Simulation summary

RPBE//r2SCAN+rVV10 gives a neutral Sn atom on Si's site in Si(110) surface covered with adsorbed chlorine (slab model with a 1.25 nm² lateral cell) (remark: r2SCAN+rVV10 missed its lab check; includes the strain of a crowded layer) a segregation energy from the sixth atomic layer to the top atomic layer (negative if favourable) of 0.13 eV, a segregation energy from the sixth atomic layer to the second atomic layer (negative if favourable) of -0.04 eV, a segregation energy from the sixth atomic layer to the third atomic layer (negative if favourable) of -0.04 eV and a segregation energy from the sixth atomic layer to the fourth atomic layer (negative if favourable) of -0.03 eV.